With rev-vdW-DF2, we obtain for the band of the rock of CH3 bonded to N (the highest in wavenumber of 3 such; 3 modes per cell) at the reacting site after the step Hf-O-H* + Hf(NMe2)4 → Hf-O-Hf(NMe2)3* + HNMe2 (earlier: HfCl4 binds at O-H and loses Cl as HCl, then H2O replaces the grafted group's Cl with OH, releasing HCl (three times)) on α-cristobalite SiO2(101) with 4.9 single silanols per nm² (1.6 nm² cell) (remark: such values missed their lab check in r2SCAN+rVV10; the product may have lower forms) a harmonic wavenumber (intensity-weighted mean) of 1242 cm-1.